Calculated properties

| formula | case | method | remark | result |
|---|---|---|---|---|
| Si vacancy near the Al2O3/4H-SiC(0001) interface | 5.9 Å from interface 1 toward the 4H-SiC bulk, Si face (0001) of 4H-SiC in contact with Al2O3, C-coordinated site, CN = 4 | TASK | one site in one model; the defect moves or rebonds away from this site; the same calculation in HSE06 missed its lab check | effective correlation energy U for defect charge q = +1 0.76 eV; effective correlation energy U for defect charge q = 0 -0.84 eV; effective correlation energy U for defect charge q = -1 1.00 eV |
| a Si vacancy near the interface of SiO2 on 4H-SiC(11-20) | 6.8 Å into the 4H-SiC from interface 1, at a site bonded to 4 C | DFT-HSE06 | one site in one model; the defect moves or rebonds away from this site; this method missed its lab check | effective correlation energy U for defect charge q = +1 0.92 eV; effective correlation energy U for defect charge q = 0 0.02 eV; effective correlation energy U for defect charge q = -1 0.36 eV |
| interstitial-type H defect near the interface of an orthorhombic HfO2(100) layer on non-crystalline SiO2 | 6.4 Å deep in the amorphous SiO2 measured from interface #1, number of bonds: 1 to O for charge +1 e, 1 to Si for charge -1 e | DFT-r2SCAN | one site in one model; the H stays a proton, with its electrons on the stack's own atoms; its depth differs with its charge; the same calculation in HSE06 missed its lab check | effective correlation energy U for defect charge q = 0 -0.86 eV |
| interstitial O near the interface of orthorhombic Hf0.5Zr0.5O2(100) on amorphous Al2O3 | 0.6 Å into the orthorhombic Hf0.5Zr0.5O2 from interface 1, bonded to 1 Al + 1 Hf + 1 O + 1 Zr at charge +2, bonded to 1 Al + 1 Hf + 1 Zr at charge -2 | TASK | one site in one model; the defect moves or rebonds away from this site; the same calculation in HSE06 missed its lab check | effective correlation energy U for defect charge q = +1 0.03 eV; effective correlation energy U for defect charge q = 0 0.83 eV; effective correlation energy U for defect charge q = -1 -0.06 eV |
| interstitial O near the interface of HfO2/SiO2 on Si0.75Ge0.25(001) strained to Si | 0.0 Å into the Si0.75Ge0.25 from interface 1, the upper (001) face of Si0.75Ge0.25 against SiO2, bonded to 2 Si at charge 0, bonded to 2 Si at charge -2 | HISS | one site in one model; its rebonding leaves an atom further out short of a bond; the defect moves or rebonds away from this site; not converged with the cell's size; the same calculation in HSE06 missed its lab check | effective correlation energy U for defect charge q = -1 -2.12 eV |
| oxygen vacancy near the interface of (110)-oriented GaAs with HfO2 | 0.8 Å into the amorphous HfO2 from interface 1, the upper (110) face of GaAs against HfO2, at a site bonded to 1 Ga + 2 Hf | DFT-HSE06 | one site in one model; a lower structure may be missing; this method missed its lab check | effective correlation energy U for defect charge q = +1 -0.11 eV |
| interstitial O near the interface of amorphous HfO2 on amorphous In3GaZn2O8 | 0.8 Å into the amorphous HfO2 from interface 2, bonded to 3 Hf + 1 Zn at charge 0, bonded to 3 Hf + 1 Zn at charge -2 | DFT-HSE06 | one site in one model; this method missed its lab check | effective correlation energy U for defect charge q = -1 -0.66 eV |
| O_i point defect near the interface of a-Al2O3 on a-InGa3Zn2O8 | z = 6.9 Å into a-InGa3Zn2O8 (z = 0 at interface 2), nearest bonded atoms 2 O at q = +2, 1 Ga and 2 In at q = -2 | DFT-r2SCAN | one site in one model; includes a wider rearrangement of the stack; the defect moves or rebonds away from this site; not converged with the cell's size; its depth differs with its charge; the same calculation in HSE06 missed its lab check | effective correlation energy U for defect charge q = 0 -0.01 eV; effective correlation energy U for defect charge q = -1 -0.09 eV |
| N on O's site near the interface of amorphous HfO2 on amorphous InGaZn4O7 | 1.7 Å into the amorphous HfO2 from interface 2, at a site bonded to 3 Hf | TASK | one site in one model; includes a wider rearrangement of the stack; the same calculation in HSE06 missed its lab check | effective correlation energy U for defect charge q = 0 -0.65 eV |
| gallium vacancy near the interface of Al2SiO5 with the (0001) surface of GaN | 4.1 Å into the GaN from interface 2 (N-face (000-1) GaN against Al2SiO5), site bonded to 4 N | DFT-r2SCAN | one site in one model; the same calculation in HSE06 missed its lab check | effective correlation energy U for defect charge q = 0 0.55 eV; effective correlation energy U for defect charge q = -1 0.37 eV |
| interstitial Si near the interface of HfO2/SiO2 on Si(001) | 2.6 Å into the amorphous SiO2 from interface 1, the upper (001) face of Si against SiO2, bonded to 2 O at charge +2, bonded to 1 O + 2 Si at charge -2 | HISS | one site in one model; includes a wider rearrangement of the stack; the defect moves or rebonds away from this site; its depth differs with its charge; the same calculation in HSE06 missed its lab check | effective correlation energy U for defect charge q = +1 0.33 eV |
| a Si vacancy near the interface of SiO2 on relaxed Si0.25Ge0.75(001) | 1.0 Å into the Si0.25Ge0.75 from interface 1, at a site bonded to 1 Ge + 1 O + 2 Si | TASK | one site in one model; a nearby site is lower; a lower state of another sort isn't counted; includes a wider rearrangement of the stack; its rebonding leaves an atom further out short of a bond; the same calculation in HSE06 missed its lab check | effective correlation energy U for defect charge q = 0 0.56 eV |